Simulation summary

orthorhombic AlZn5Ag6 in Cmmm, No. 65 / r2SCAN / L* value: 81 / colour parameter a*: 0.00 / CIELAB yellow-blue coordinate b*: -3 / metric chroma C*ab: 3